Within PBEsol, HfTiGe2O8 (Pm) (+0.8% uniaxial strain along [010]) is found to have a longest distance from O to its first shell of neighbours of 2.388 Å.
Within PBEsol, ordered Hf₀.₅Zr₀.₅O₂ (P2₁, No. 4) (-1.2% biaxial strain in the (001) plane) is found to have a longest distance from O to its first shell of neighbours of 2.245 Å and a strain normal to the (001) plane of 1.190 %.
NaH₂As₃O₉ (P1̄, No. 2) (-1% biaxial strain in the (001) plane) was studied in PBEsol, where its longest distance from O to its first shell of neighbours equals 1.857 Å and its strain normal to the (001) plane equals 0.891 %.
ordered Mg₀.₂₅Zn₀.₇₅O (Pmm2, No. 25) (+0.75% biaxial strain in the (001) plane) was studied in PBE, where its longest distance from O to its first shell of neighbours equals 2.014 Å and its strain normal to the (001) plane equals -1.129 %.
Within r2SCAN, Mg5Zn2O7 (C2/m) (+4.5% uniaxial strain along [010]) is found to have a longest distance from O to its first shell of neighbours of 2.206 Å and a mean transverse strain of -1.121 %.
LiTiWO₅ (Amm2, No. 38) (-0.75% uniaxial strain along [001]) was studied in PBEsol, where its longest distance from O to its first shell of neighbours equals 2.133 Å and its mean transverse strain equals 0.224 %.
Within r2SCAN, Ag₂CO₃ (C2/m, No. 12) (at 5 GPa) is found to have a longest distance from O to its first shell of neighbours of 1.291 Å and a change in volume of -7.942 %.
ordered CsO₃I₀.₅Br₀.₅ (Cm, No. 8) (-3% biaxial strain in the (001) plane) was studied in PBEsol, where its longest distance from O to its first shell of neighbours equals 1.837 Å and its strain normal to the (001) plane equals 3.303 %.
Within PBEsol, ordered Sn₀.₅Si₀.₅O₂ (Cmmm, No. 65) (+0.8% biaxial strain in the (001) plane) is found to have a longest distance from O to its first shell of neighbours of 2.298 Å and a strain normal to the (001) plane of -0.521 %.
TiGeSi2O8 (Immm) (-2% biaxial strain in the (100) plane) was studied in r2SCAN, where its longest distance from O to its first shell of neighbours equals 1.917 Å and its strain normal to the (100) plane equals 1.347 %.
ordered W₀.₇₅Mo₀.₂₅O₃ (Pmm2, No. 25) (+1.2% uniaxial strain along [010]) was studied in PBE, where its longest distance from O to its first shell of neighbours equals 1.918 Å and its mean transverse strain equals -0.468 %.
Within LDA, Mg3Zn5O8 (Pm) (+2% uniaxial strain along [001]) is found to have a longest distance from O to its first shell of neighbours of 1.975 Å and a mean transverse strain of -0.724 %.
GeSiN2O (P21) (-1% uniaxial strain along [010]) was studied in PBEsol (remark: doubtful), where its longest distance from O to its first shell of neighbours equals 1.779 Å.
α-FeSO₄ (-1.2% uniaxial strain along [100]) was studied in PBE, where its longest distance from O to its first shell of neighbours equals 1.512 Å and its mean transverse strain equals 0.501 %.
Within PBE, SiTeO4 (Cmmm) (at 20 GPa) is found to have a longest distance from O to its first shell of neighbours of 1.831 Å and a change in volume of -8.447 %.
MgZn2O3 (Imm2) was studied in PBE, where its longest distance from O to its first shell of neighbours equals 2.010 Å.